Task: estimate the r2SCAN+rVV10 result for triclinic C20H18N4O4 [P-1].
Answer: electron mass (at 24° from [110]) 0.75 m_e, electron mass (at 10° from [1−10]) 2.6 m_e and electron mass (at 3° from the normal to the ab plane) 23 m_e

Q: What does r2SCAN+U give for CaLaCrTiO6 [Pc]?
A: The electron mass (along b) is 0.78 m_e, the electron mass (along a) is 1.0 m_e and the electron mass (normal to the ab plane) is 15 m_e.